Calculated properties

formula & system & theory & remark & result \\
\hline
a-InGaZnO$_{4}$ (cooling rate 270 K/ps) & O atom (neighbours Zn at 1.93 Å (which has 4 O), Zn at 2.09 Å (4 O), In at 2.18 Å (4 O), In at 2.23 Å (6 O); 3.15 Å from the defect) at an O vacancy (charge 0; the missing O was bonded to 2 In and 1 Ga; nearest metals In at 1.7 Å, In at 1.8 Å, Ga at 2.4 Å, Ga at 3.5 Å and In at 3.7 Å) & r²SCAN ΔSCF & not checked against measurements; a learned potential made the glass; includes a lasting rearrangement of the glass & core-level O 1s binding-energy shift (relative to its element's mean in the defect-free film) -0.14 eV \\
ZnO & S$_\text{O}$-Sn$_\text{Zn}$ associate, charge +2, atom: O with 1 Sn at 2.01 Å and 3 Zn at 2.03 to 2.07 Å, 2.0 Å from the defect & HSE06 ΔSCF on r²SCAN geometries & such values missed their lab check & core-level O 1s binding-energy shift (relative to the perfect crystal) 1.40 eV \\
In-Ga-Zn oxide (amorphous, 4:2:3 metal atomic ratio) & O atom (of a hydroxyl; neighbours Zn at 2.01 Å (which has 4 O), Zn at 2.26 Å (5 O), In at 2.32 Å (6 O); H at 0.970 Å; 0.97 Å from the defect) at interstitial H (charge -1; as a hydroxyl; nearest metals Zn at 2.3 Å, Zn at 2.5 Å, Zn at 2.7 Å, In at 2.7 Å and In at 2.8 Å) & r²SCAN ΔSCF & a learned potential made the glass; it may ionize in a larger cell; metals trap two of the electrons, and in HSE06 such forms are almost never as stable as charge +1; without the cell's charged background, about 0.2 eV higher per unit of positive charge & core-level O 1s binding-energy shift (relative to its element's mean in the defect-free film) 1.62 eV \\
bare monoclinic-phase HfO$_{2}$ ($\bar{1}$11) substrate & O atom (bonded to H and C, and to Hf of the surface) of intact adsorbed acetic acid, adsorbed at an areal density of 0.76/nm² & HSE06 ΔSCF on r²SCAN+rVV10 geometries & not checked against measurements; at best metastable, as a reacted form is lower & core-level O 1s binding-energy shift (relative to O bonded to H and C in gaseous AcOH) -2.05 eV \\
clean (001) face of TiSi$_{2}$ in the C54 structure & O atom (bonded to C, and to Ti of the surface) of intact adsorbed hexafluoroacetylacetone (enol), adsorbed at an areal density of 0.64/nm² & r²SCAN ΔSCF on r²SCAN+rVV10 geometries & not checked against measurements; the thin slab distorts; the surface is metastable, as it has a lower form & core-level O 1s binding-energy shift (relative to O bonded to C in gaseous Hhfac, after adding the adsorbate-free surface's work function) -3.39 eV; initial-state part of the O 1s shift (relative to O bonded to C in gaseous Hhfac, after adding the adsorbate-free surface's work function) -0.94 eV; final-state (screening) part of the O 1s shift (relative to O bonded to C in gaseous Hhfac, after adding the adsorbate-free surface's work function) -2.45 eV \\
amorphous In-Ga-Zn oxide (In:Ga:Zn = 2:3:1) & O atom (neighbours Ga at 1.87 Å (which has 4 O), In at 2.15 Å (5 O), In at 2.18 Å (6 O); 2.6 Å from the defect) at an O vacancy (charge +2; the missing O was bonded to 1 In and 2 Ga; nearest metals Ga at 2.2 Å, In at 2.3 Å, Ga at 2.4 Å, Ga at 3.4 Å and Zn at 3.5 Å) & r²SCAN ΔSCF & not checked against measurements; a learned potential made the glass; without the cell's charged background, about 0.2 eV higher per unit of positive charge & core-level O 1s binding-energy shift (relative to its element's mean in the defect-free film) 0.03 eV \\
amorphous Ga-Zn oxide (Ga:Zn = 5:1) & O atom (neighbours Ga at 1.84 Å (which has 5 O), Zn at 1.87 Å (4 O), Ga at 1.87 Å (5 O); 2.74 Å from the defect) at an O vacancy holding one H (charge +1; as H on metal; the missing O was bonded to 3 Ga; nearest metals Ga at 1.8 Å, Ga at 2.0 Å, Ga at 2.0 Å, Zn at 3.2 Å and Ga at 3.4 Å) & LAK ΔSCF on r²SCAN geometries & not checked against measurements; a learned potential made the glass; includes a lasting rearrangement of the glass; without the cell's charged background, about 0.2 eV higher per unit of positive charge & core-level O 1s binding-energy shift (relative to its element's mean in the defect-free film) -0.81 eV \\
In$_{2}$O$_{3}$ (amorphous) & O atom (of a hydroxyl; neighbours In at 2.23 Å (which has 6 O), In at 2.26 Å (6 O), In at 2.29 Å (6 O); H at 0.973 Å; 0.97 Å from the defect) at interstitial H (charge -1; as a hydroxyl; nearest metals In at 2.7 Å, In at 2.9 Å, In at 2.9 Å, In at 3.0 Å and In at 3.2 Å) & r²SCAN ΔSCF & a learned potential made the glass; the structure isn't a minimum in HSE06; it may ionize in a larger cell; metals trap two of the electrons, and in HSE06 such forms are almost never as stable as charge +1; includes a lasting rearrangement of the glass; without the cell's charged background, about 0.2 eV higher per unit of positive charge & core-level O 1s binding-energy shift (relative to its element's mean in the defect-free film) 1.40 eV \\
CH$_{3}$-functionalized a-SiO$_{2}$ with 4.1 Si-CH$_{3}$ sites per nm² & O atom (in O2; bonded to O, and to Si of the surface) of reacted O3 (split into CH3O (with CH3 from the slab, with no bond to the surface) and O2 (on C and Si)), adsorbed at an areal density of 0.69/nm² & PBEsol ΔSCF on r²SCAN+rVV10 geometries & not checked against measurements; one small patch, and a learned potential made the glass; other products may be lower & core-level O 1s binding-energy shift (relative to O bonded to O in gaseous O3) -3.68 eV \\
bare Mo(110) & O atom (in OH; bonded to H, and to 3 Mo of the surface) of reacted H2O (split into OH (on Mo) and H (on Mo)), coverage 0.89 per nm² & RPBE ΔSCF on r²SCAN+rVV10 geometries & not checked against measurements; other products may be lower & core-level O 1s binding-energy shift (relative to O bonded to 2 H in gaseous H2O, after adding the adsorbate-free surface's work function) -3.10 eV \\
SiO2 on Si(001) (model 2) & O atom (bonded to 2 Si at 1.61 to 1.62 Å with an angle of 144°; 2.0 Å into the amorphous SiO2 from the interface) in a stack & PBEsol ΔSCF on HSE06 geometries & atoms' shifts narrowly missed their lab check; one small model of the interface & core-level O 1s binding-energy shift (relative to the mean line inside the amorphous SiO2) -0.02 eV; initial-state part of the O 1s shift (relative to the mean line inside the amorphous SiO2) 0.13 eV; final-state (screening) part of the O 1s shift (relative to the mean line inside the amorphous SiO2) -0.15 eV \\
In-Ga-Zn oxide (amorphous, 10:1:1 metal atomic ratio) & O atom (neighbours In at 2.17 Å (which has 6 O), In at 2.23 Å (5 O), In at 2.23 Å (5 O), In at 2.27 Å (6 O)), undefected host, quenched structure no. 4 & HSE06 ΔSCF on r²SCAN geometries & not checked against measurements; a learned potential made the glass & core-level O 1s binding-energy shift (relative to its element's mean in the defect-free film) -0.46 eV \\
amorphous oxide of In and Ga in the atomic ratio 1:1 & O atom (of a hydroxyl; neighbours In at 2.13 Å (which has 6 O), In at 2.13 Å (5 O); H at 0.982 Å; 0.98 Å from the defect) at interstitial H (charge +1; as a hydroxyl; nearest metals Ga at 2.4 Å, In at 2.7 Å, In at 2.8 Å, Ga at 3.1 Å and Ga at 3.3 Å) & HSE06 ΔSCF on r²SCAN geometries & a learned potential made the glass; without the cell's charged background, about 0.2 eV higher per unit of positive charge & core-level O 1s binding-energy shift (relative to its element's mean in the defect-free film) 1.03 eV \\
In-Ga-Zn oxide (amorphous, 1:2:1 metal atomic ratio) & O atom (neighbours Ga at 1.83 Å (which has 4 O), Ga at 1.85 Å (3 O); 2.67 Å from the defect) at interstitial H (charge -1; as H on metal; nearest metals Ga at 1.5 Å, Ga at 2.7 Å, In at 2.8 Å, Ga at 3.0 Å and Ga at 3.0 Å) & LAK ΔSCF on r²SCAN geometries & not checked against measurements; a learned potential made the glass; usually not the lowest form at this charge; includes a lasting rearrangement of the glass; without the cell's charged background, about 0.2 eV higher per unit of positive charge & core-level O 1s binding-energy shift (relative to its element's mean in the defect-free film) -0.65 eV \\
TiN(001)/a-HfO$_{2}$/a-SiO$_{2}$/TiN(001) with 1.7 nm⁻² of excess O & O atom (bonded to 2 Hf at 2.09 to 2.31 Å, 1 Ti at 2.19 Å and 1 La at 2.34 Å; bonded to the added La; 2.1 Å into the amorphous HfO2 from the electrode's outer plane) at La on Hf's site (2.9 Å into the amorphous HfO2 from the electrode's outer plane) in a stack & LAK ΔSCF on r²SCAN geometries & atoms' shifts narrowly missed their lab check; one small model of the interface; includes a wider rearrangement of the stack & core-level O 1s binding-energy shift (relative to the same atom without the defect) -0.45 eV \\
In-Ga-Zn oxide (amorphous, 1:3:2 metal atomic ratio) & O atom (neighbours Ga at 1.84 Å (which has 4 O), Ga at 1.85 Å (4 O), Zn at 1.97 Å (4 O)), undefected host, quenched structure no. 2 & HSE06 ΔSCF on r²SCAN geometries & not checked against measurements; a learned potential made the glass & core-level O 1s binding-energy shift (relative to its element's mean in the defect-free film) 0.59 eV \\